Computed values

zircon-type ZrSiO<sub>4</sub>, Mn<sub>Si</sub> by DD-RSH-CAM (remark: this method missed its lab check) -> lowest stable net charge -2 e
monoclinic Al<sub>7</sub>BN<sub>8</sub> (Cm, #8), Ce<sub>Al</sub>, ordered alloy, Wyckoff position 4b, coordinated by 4 N at an average distance of 1.90 Å by r²SCAN with HSE06 band edges (remark: the carriers may be the host's own; a charge may not be stable; not checked against measurements) -> lowest stable net charge -2 e
rhombohedral BaTiO<sub>3</sub>, Fe<sub>Ti</sub> by HSE06 hybrid DFT (remark: a further charge may be stable; this method missed its lab check) -> lowest stable net charge -2 e
rhombohedral AlF<sub>3</sub>, Ag<sub>i</sub> by r²SCAN with HSE06 band edges (remark: a lower state may be missing; the guest may have taken a host atom's site; a further charge may be stable) -> lowest stable net charge -1 e